[DFT-HSE06] alpha-quartz SiO₂, nearest-neighbor Zr_Si–P_Si pair, charge 0, spin 1/2, about C1 symmetry, nucleus: O with 1 P at 1.58 Å and 1 Zr at 1.99 Å, 1.58 Å from the atom with the most spin (remark: this charge is never the stable one): ¹⁷O HFC principal value Aii (lowest in magnitude) = -6.68 MHz, ¹⁷O A-tensor eigenvalue of intermediate magnitude = -6.94 MHz, oxygen-17 hyperfine interaction tensor eigenvalue farthest from zero = -17.0 MHz, core-polarisation term of the isotropic ¹⁷O HFCC = 2.06 MHz
[DFT-r2SCAN] RuSi (space group Pm3̄m, no. 221), freestanding [110]-oriented nanowire, 0.96 nm in diameter,, 24-atom Ru₁₂Si₁₂ repeat unit, axial transport at 300 K (remark: not checked against measurements): ballistic Landauer conductance = 6.99 G₀, G_ballistic/A = 0.750 ×10¹⁵ S/m², Sharvin conductance per unit area relative to the bulk value = 1.74, fraction of bulk conductivity at the same constant scattering time = 0.972
[LC-ωPBE-D3(BJ)/SMD//B3LYP-D4] H₃PO₄/H₃O⁺-driven Si-O bond-breaking step of Si(OH)₂-O within the strained SiO₂ model ring Si(OH)₂O(SiH₂O)₂, in water, associative reaction path, 1 M etchant as a preformed complex, 3 added explicit waters (remark: this method missed its lab check): relative free energy of the product complex (PC) at 25 °C, with the sum of the isolated reactants set to zero = 12.0 kJ mol⁻¹
[optB88-vdW//rev-vdW-DF2] CH₃CH₂I(ads) → CH₂CH₂I(ads) + H(ads) on Mo(110) at a F precoverage of 10.7 nm⁻², surface cell area 1.12 nm² (remark: the same calculation in rev-vdW-DF2 missed its lab check on clean surfaces' barriers; the layer has a lower arrangement that the search missed; the barrier may be too high, as the path starts above the reactants' lowest state; the layer rearranges into a higher form than its reference, and a lower one may exist): transition-state energy relative to the adsorbed reactant = 1.05 eV
[r2SCAN+rVV10] clean monoclinic ZrO₂(1̄11) slab, Cl atom (in Cl3Ti; bonded to Ti) of the adsorbed product of the step TiCl3* → TiCl2* + Cl* (earlier: TiCl4 dissociates at its bond to Cl), coverage = 0.75/nm2 (remark: the product may have lower forms): chlorine–titanium bond length = 2.21 Å, height relative to the topmost heavy atom of the surface before adsorption = 3.4 Å
[one-shot HSE06 on r2SCAN+rVV10 orbitals and geometries] slab model of the tetragonal ZrO₂ (101) surface (P42/nmc, free-standing, 6 cation layers), Be in the cation layer nearest the surface, 1 Be-for-Zr substitution and 1 missing O per 45 Å² cell, nothing adsorbed, axes of the 3.6 × 3.6 × 5.2 Å cell (remark: not checked against measurements; the k-mesh can miss a band edge): IE (dopant-side face) = 7.28 eV, ionization energy at the surface far from the dopants = 7.37 eV, electron affinity of the surface near the dopants = 2.31 eV, electron affinity (EA) at the face farther from the dopants = 2.40 eV, calculated E_gap (counting any surface states) = 5.0 eV
[r2SCAN+rVV10 on rev-vdW-DF2 geometries] pristine Al(111), ordered monolayer of the sulfonic acid C4H10O3S (R-SO3H → RSO3* + ½ H2, R = butyl), packing density 4.84 molecules/nm², 1 per supercell (remark: this kind of calculation missed its lab check; such changes were mostly too negative; a thicker slab binds a little more weakly): change in work function after coating (Δφ) = -2.10 eV
[LAK on r2SCAN geometries] amorphous Ga2O3, Ga atom (bonded to 4 O; 3.77 Å from the defect) at interstitial H (charge -1; as a hydroxyl; nearest metals Ga at 2.4 Å, Ga at 2.4 Å, Ga at 2.5 Å, Ga at 3.0 Å and Ga at 3.2 Å) (remark: such values missed their lab check; a learned potential made the glass; metals trap two of the electrons; the sign means little, as η is near 1): gallium-71 quadrupolar coupling C_Q = -9.5 MHz
[DFT-HSE06] rutile GeO₂, Co_Ge, charge 0, spin 1/2, about D2h symmetry, nucleus: Ge with 6 O at 1.87 to 1.92 Å, 3.42 Å from the atom with the most spin, mean of 4 alike (remark: the isotropic part lacks core polarization): principal HFCC A(⁷³Ge), smallest in magnitude = -0.86 MHz, ⁷³Ge principal hyperfine coupling constant of intermediate magnitude = -0.86 MHz, principal ⁷³Ge HFCC of greatest magnitude = -1.02 MHz
[RPBE on rescaled r2SCAN geometries] Ta₄N₅ (space group I4/m, no. 87), O at a vacancy trap on the Ta sublattice, O at Ta vacancy, 3 Ta and 1 N neighbours, host N displaced off lattice sites, vacancy formation included, O from H₂O releasing H₂, elemental Ta reference (remark: not checked against measurements): heat of solution without zero-point correction = 4.58 eV, zero-point-corrected dissolution energy (zero-point term from r²SCAN) = 4.37 eV
[PBEsol ΔSCF on r2SCAN geometries] wurtzite AlN (space group P6₃mc, no. 186), nearest-neighbor V_N–Be_Al pair, charge +2, atom: Be with 3 N at 1.69 to 1.70 Å, part of the defect (remark: such values missed their lab check, which had only other elements): Be 1s BE shift referenced to the beryllium-on-aluminum defect with charge -1 = 1.47 eV
[DFT-r2SCAN] Ru (space group Fm3̄m, no. 225), shear plane (111), shear direction [112̄], isotropic tension held at 2 GPa, remaining stresses relaxed, with the hydrostatically expanded crystal as the stress and strain reference: volumetric strain at a shear strain of 1.4% = 0.0 %, volumetric strain at a shear strain of 3.5% = 0.0 %, volumetric strain at a shear strain of 7% = 0.2 %